Calculated properties

Experiment gives unstrained MoTe2 (P63/mmc) a band gap of 1.0 eV (single crystal, resistivity versus temperature). At the DD-PBE0 level, hexagonal MoTe2 (+2% equibiaxial strain in (0001), other strain components zero) shows a calculated Eg of 0.87 eV.

According to HSE06, CuAu2 (P-1) has a calculated Eg of 0.00 eV.